Mg2AsN3 (Cmc21); GGA-PBEsol; hole mass (harmonic mean over directions): 1.287 m_e; shear modulus (Hill average): 70.12 GPa; Young's modulus (Hill average): 179.7 GPa; highest zone-centre vibration of the computed cell: 823.0 cm⁻¹; Poisson's ratio (Hill average): 0.281; longitudinal speed of sound in a polycrystal: 7.789 km/s
ordered PbS0.2Te0.8 (C2/m); r²SCAN (remark: doubtful); hole mass (harmonic mean over directions): 0.148 m_e
ordered Mg0.6Hg0.4Se (I-4m2); vdW-DF-cx; hole mass (harmonic mean over directions): 0.284 m_e
Cs2Cd2F4BrCl (I4mm); GGA-PBEsol (remark: doubtful); hole mass (harmonic mean over directions): 3.116 m_e
SrAg2Te2 (P-3m1); WC; hole mass (harmonic mean over directions): 0.179 m_e
Sc2InAlN4 (P3m1); r²SCAN; hole mass (harmonic mean over directions): 0.632 m_e
In2Se5 (I4/m); MS-PBEl (remark: doubtful); hole mass (harmonic mean over directions): 0.883 m_e
Na2LiBi (P63/mmc); r²SCAN; hole mass (harmonic mean over directions): 0.220 m_e
Na2RaSiS4 (I-42m); GGA-PBEsol; hole mass (harmonic mean over directions): 1.287 m_e; shear modulus (Hill average): 15.39 GPa; Young's modulus (Hill average): 40.47 GPa; elastic constant C11: 71.00 GPa; elastic constant C12: 22.42 GPa
MgBe2Se3 (Cc); optB86b-vdW; hole mass (harmonic mean over directions): 0.469 m_e
NaSrRhF6 (P312); HISS (remark: doubtful); hole mass (harmonic mean over directions): 8.859 m_e
KRb3Ge2As4 (Cm); GGA-PBEsol; hole mass (harmonic mean over directions): 0.855 m_e; shear modulus (Hill average): 9.07 GPa; Young's modulus (Hill average): 23.67 GPa; highest zone-centre vibration of the computed cell: 267.3 cm⁻¹; energy of mixing from Rb2GeAs2 and K2GeAs2 in the Ibam structure: 1.874 meV/atom; Poisson's ratio (Hill average): 0.304